At the LDA level, Mn$_7$Co (space group Im$\bar{3}$m) (remark: doubtful) shows a ΔH$_f$ of 0.13 eV/atom.